{"formula": "diamond cubic Si", "sg": "Fd-3m", "case": "Te_Si–Sb_Si pair, charge 0, spin 1/2, about C3v symmetry, nucleus: Sb with 3 Si at 2.54 Å and 1 Te at 3.25 Å, part of the defect, 4.05 Å from the atom with the most spin", "xc": "HSE06 hybrid DFT", "remark": "the cell is far too small for this state; rough, as it's sensitive to the k-mesh; the isotropic part lacks core polarization", "¹²¹Sb Fermi contact hyperfine constant [MHz]": -14.6, "axial hyperfine parameter b of ¹²¹Sb (A∥ = A_iso + 2b) [MHz]": 1.83}